Calculated properties

According to PBE+U, SrPbHf2O6 (P4/mmm) (remark: doubtful) has a hole eff. mass (directional harmonic avg.) of 1.614 m_0. At the PBEsol level, BiVO$_4$ (Cmmm) shows a shear modulus (VRH average) of 54.16 GPa and a Young's modulus (Voigt–Reuss–Hill average) of 146.3 GPa. At the MACE-MPA-0 (machine-learned potential) level, KNbNCl (P$\bar{6}$m2) shows a lowest Γ-point phonon frequency excluding acoustic modes (imaginary reported as negative) of -129.5 cm⁻¹. At the optB88-vdW level, La$_3$Al (Pm$\bar{3}$m) shows a volume of 32.0 Å^3/atom. According to PBE, Ga4AlP5 (Cm) has an a-axis length of 12.91 Å, a lattice parameter b of 3.895 Å, a c of 9.536 Å, a density ρ of 3.666 g/cm3, a mean nearest-neighbour (NN) spacing of 2.382 Å and a lattice parameter β (conventional cell) of 119.5 degrees. At the SevenNet-l3i5 (machine-learned potential) level, rutile TiO$_2$ (+1.5% (001) biaxial strain, out-of-plane dimension fixed) shows an energy relative to the unstrained structure of 6.257 meV per atom and a mean biaxial stress (tension positive) of 5.984 GPa. According to PBE0@PBE, alpha-AlPO$_4$ has a theoretical direct gap E$_g$,dir of 8.695 eV. At the PBEsol level, a 2D sheet of MoSeTe (uniaxial ΔL/L$_0$ = +1.5% along the in-plane direction orthogonal to a shortest lattice vector) shows an average electron effective mass of 0.58 m_0. According to r²SCAN+rVV10, SnSiO$_4$ (R$\bar{3}$m) (at 2 GPa) (remark: doubtful) has a hole eff. mass (directional harmonic avg.) of 3.724 m_0. According to r2SCAN, a 2D sheet of H$_2$FeO$_2$ (-1% in-plane biaxial strain) has a magnetic moment per atom of 0.80 Bohr magnetons per atom. At the r²SCAN+rVV10 level, Ga3PSb2 (Imm2) (-2.4% biaxial strain in the (010) plane) shows a theoretical direct gap E$_g$,dir of 0.588 eV. According to r²SCAN+rVV10, YLu$_3$Ni$_4$Sb$_4$ (P$\bar{4}$3m) (at 12 GPa) has a volume of 18.4 Å^3/atom. At the PBE level, a 2D sheet of NbWMo$_2$S$_5$Se$_3$ (-2% in-plane biaxial strain) shows a density of states within about 0.2 eV of the Fermi energy of 0.447 states/eV per atom, an energy relative to the unstrained structure of 12.46 meV per atom and an average in-plane stress (tensile positive) of -2.917 N/m. According to HSE06, Sc2AlN3 (C2/c) (remark: doubtful: it includes the strain energy of another functional's geometry) has an energy difference ΔE with respect to the Immm ordered configuration of 2.166 meV per atom. At the MACE-MPA-0 (machine-learned potential) level, ZnIn$_2$GeO$_6$ (P$\bar{6}$m2) (remark: without LO-TO splitting) shows a highest Γ-point phonon frequency of 727 cm⁻¹. According to r2SCAN, PdPtSi2 (Pmn21) has a density of states within about 0.2 eV of the Fermi energy of 0.242 states/eV per atom. At the PBEsol level, cubic perovskite BaMoO$_3$ (Pm$\bar{3}$m) (+2% (110) biaxial strain, out-of-plane dimension fixed) shows a mean nearest-neighbour (NN) spacing of 2.194 Å, a minimum first-shell coordination distance d$_{min}$ of O of 2.028 Å and a maximum first-shell O–neighbour separation r$_{max}$ of 2.048 Å. At the PBE level, NiAgCo$_2$ (P4/mmm) shows an E$_f$ of 0.33 eV atom⁻¹. According to HSE06@PBE, a 2D sheet of WMoSeS$_2$Te (uniaxial ε = -0.8% along the shortest lattice translation) (remark: doubtful) has an electron affinity χ of 4.13 eV. According to PBEsol, Cu3TeS3Cl (R3m) (+4.5% shear strain between [1-100] and [11-20]) has an average electron effective mass of 0.56 m_0. According to PBEsol0, SnGe$_3$S$_2$Se$_2$ (Pm) ([010] axis strained uniaxially by -1.2%) has a theoretical direct gap E$_g$,dir of 2.317 eV. According to r2SCAN, Sn$_6$SiC$_5$ (Cm) (at 6 GPa) has a volume of 16.4 Å^3/atom. At the optB88-vdW level, SrH4O3 (Pmc21) (-0.8% biaxial strain in the (100) plane) (remark: doubtful) shows a hole eff. mass (directional harmonic avg.) of 2.801 m_0. According to PBEsol, BaSnZr$_2$O$_6$ (Pmm2) has an average electron effective mass of 0.77 m_0.